Simulation summary

B3LYP-D4/C-PCM run on second transition state in the aqueous cleavage of the Si-Si bond of Si(OH)3-SiH3 (a cluster model of silicon) by F⁻ with NH4⁺, 3 further explicit waters, etchant at 1 mol/L, its parts already together, associative path; at this point: Si-Si breaks finished: Si–Si distance to the leaving group = 3.138 angstrom, magnitude of the imaginary frequency ν‡ = 131 cm-1
B3LYP-D4/C-PCM run on the first transition state in the aqueous oxidation of the Si-Si bond of Si(OH)3-SiH3 (a cluster model of silicon) by HO2⁻, 4 further explicit waters, etchant at 1 mol/L, multistep oxidation; at this point: Si-O forms finished: Si–Si distance to the leaving group = 2.327 angstrom, magnitude of the imaginary frequency ν‡ = 55 cm-1, forming Si–O bond distance = 2.489 angstrom, ∠(forming bond, bond to LG) = 71 deg
B3LYP-D4/C-PCM run on second transition state in the aqueous cleavage of the Si-Si bond of SiHF-Si on an edge of a ten-atom cage cut from silicon and capped with H, as on a (100) face (a cluster model of silicon) by water, 3 further explicit waters, in pure water, associative path; at this point: Si-Si breaks finished: Si–Si distance to the leaving group = 3.617 angstrom, magnitude of the imaginary frequency ν‡ = 56 cm-1
ωB97X-D3(BJ) run on gas-phase reaction SiCl3(CH2CH2CH3) + Si(OH)3(Si(OH)3) → Si(OH)3(SiCl2(CH2CH2CH3)) + SiCl(OH)3, second reactant: a molecular model of an oxygen vacancy, which is an Si-Si bond; surface modeled: silica finished: Si-Si distance (new bond in the first product) = 2.32 Å, Si-Si Mayer bond order (new bond in the first product) = 0.88, partial charge on the reaction-site silicon of the first product (Hirshfeld) = 0.27 e, r_Si–Cl (new bond in product 2) = 2.06 angstrom, Si-Cl Mayer BO (bond formed, product 2) = 1.13, Hirshfeld partial charge q(Si) in the second product = 0.52 e